{"compound": "Pd at the Σ7 (0001) twist grain boundary in hcp Ru", "system": "most stable site, one solute atom per 1.33 nm²", "method": "DFT (r2SCAN)", "closest Pd-Ru separation at the solute atom [Å]": 2.50, "net Bader charge of the Pd solute [e]": -0.28, "Voronoi polyhedral volume of the Pd solute atom [Å³]": 14.7}